PBE0-D3(BJ) predicts that gaseous Ni(CO)3(CNMe) (CNMe: methyl isocyanide) has a shortest Ni-C distance, centre to ligand of 1.793 Å, a longest center-to-ligand Ni-C distance of 1.855 Å, an IAO charge on the central Ni of 0.69 e and a central-atom Ni charge from Bader charge analysis of 0.49 e.